Computed values

a-Si₃N₄ with coverages of 4.3 nm⁻² for F and 4.3 nm⁻² for NH, etch step (*N)3SiF + HF(g) → (*N)2SiF2 + *NH (HF breaking the Si-N back bond), at the Si atom initially bonded to one F (1.58 Å) and three N (1.73, 1.77, 1.80 Å), 1.80 Å bond cleaved, 1.16 nm² surface cell by r²SCAN+rVV10 (remark: not checked against measurements; its edge-sharing tetrahedra may be unusually reactive; one patch of a glass that a learned potential made; one site of one small amorphous model; the surface is metastable, as it has a lower form) -> E(product) − E(separated reactants) -2.05 eV
boron adatom on the (111) face of Al₃Sc with both aluminum and scandium in the terminating layer by rev-vdW-DF2 (remark: the surface itself rearranges; an adsorbed atom has sunk below the surface) -> minimum adsorbate–surface B–Al distance 2.12 Å, minimum adsorbate–surface B–Sc distance 2.64 Å
the Σ81 (778)[1-10] symmetric tilt grain boundary in bcc W by r²SCAN -> largest interstitial void radius, measured to the nearest nucleus 2.19 Å
Σ5 (001) twist grain boundary in bcc Ta by PBEsol + Landauer transport (remark: the same calculation in r2SCAN missed its lab check) -> resistance-area product 1.18 fΩ m², average probability of electron reflection 68.2 %, Landauer G/A 0.5764 ×10¹⁵ S/m²
bare Mo(110), reaction MoO2Cl2 → MoO2Cl* + Cl* at a full inhibitor layer of benzenethiol (bound by PhSH → C6H5* + S* + ½ H2; 2.0 per nm²), 1.54 nm² cell, gas at 10 Pa by transition-state theory on r²SCAN+rVV10 (remark: not checked against measurements; an upper limit; with estimated vibrations) -> log10 γ (γ = reaction probability per collision) at 400 °C 0.0
amorphous GaZnO_x (Ga/Zn = 1/2), Zn atom (bonded to 4 O; 3.95 Å from the defect) at an O vacancy holding one H (charge -1; as H on metal; the missing O was bonded to 1 Ga and 3 Zn; nearest metals Zn at 1.5 Å, Zn at 1.6 Å, Zn at 1.8 Å, Zn at 2.0 Å and Zn at 3.3 Å) by HSE06 on r²SCAN geometries (remark: such values missed their lab check; a learned potential made the glass; metals trap two of the electrons, and in HSE06 such forms are almost never as stable as charge +1) -> ⁶⁷Zn quadrupole coupling C_Q (eQV_zz/h) 23.6 MHz
substrate-free ZrO₂ film with a thickness of 8 cation layers, cut parallel to the (101) plane of the polar Pca21 crystal, polar axis [001], 37 Å² surface cell with 1 × (N substituted for O on the P+ surface, H⁺ adsorbed on the P− surface) by HSE06 on r²SCAN+rVV10 geometries (remark: not checked against measurements; sensitive to the arrangement of H; the k-mesh can miss a band edge) -> ionization potential of the positively poled surface 6.53 eV, ionization potential (IP) of the negative polar face 5.99 eV, E_vac − E_CBM at the positive polar face 2.17 eV, electron affinity E_vac − E_C on the side with negative bound polarization charge 1.62 eV, theoretical band gap E_g (counting any surface states) 4.36 eV
monoclinic HfO2(010) between W(110) electrodes, Hf atom (bonded to 5 O at 2.02 to 2.50 Å and 1 W at 2.92 Å; 2.5 Å into the monoclinic HfO2(010) from the electrode's outer plane) in a stack by PBEsol ΔSCF on r²SCAN geometries (remark: atoms' shifts narrowly missed their lab check; one small model of the interface; a final state screened by an electron from the metal, up to 1 eV under the poorly screened one; the oxide's binding energies are probably too high) -> ΔE_B(Hf 4f) relative to HfF₄ vapor (solid referred to the Fermi level, vapor to the vacuum level) -9.58 eV